DFT results

crystal, theory, remark, dissociation energy at 0 K [eV]
loss of I⁻ from gaseous GeCl3I⁻ to give GeCl3, ωB97M-V//ωB97X-D3(BJ), not checked against measurements, 1.77